Computed values

Formula & Space group & Case & Method & Bulk modulus B [GPa] \\
\hline
Ba$_{2}$Cu$_{2}$Cd$_{2}$Te$_{5}$ & P1 & P1-ordered, unlike-pair fraction 59% & GGA-PBEsol & 33 \\
Ca3Ag2Ga & P4/mmm & - & PET-OMat-S (machine-learned potential) & 37 \\
Ca$_{6}$Al$_{2}$O & Fm$\bar{3}$m & in the Ca$_{6}$In$_{2}$O lattice & SevenNet-l3i5 (machine-learned potential) & 26 \\
AlAg2Cu5 & C2/m & - & EAM (force field) & 113 \\
Lu3ZnN & P4/mmm & - & SevenNet-0 (machine-learned potential) & 84 \\
Ni$_{2}$MnFe & Pmm2 & - & MEAM (force field) & 169 \\
Ca$_{4}$BiSe$_{2}$Cl & I4/mmm & - & r²SCAN & 42 \\
CsNa$_{2}$Bi & Fm$\bar{3}$m & - & DFT-LDA & 20 \\